Calculated properties

When radium lanthanum osmium oxide (Ra₂LaOsO₆) (No. 225) is calculated with r²SCAN, the density is 8.94 g/cm³ and the cohesive energy is 5.83 eV/atom.
We ran r²SCAN on calcium magnesium silicide (CaMgSi) (No. 62) and found that its density is 2.25 g/cm³, its energy above competing phases is -80 meV/atom and its cohesive energy is 3.33 eV/atom.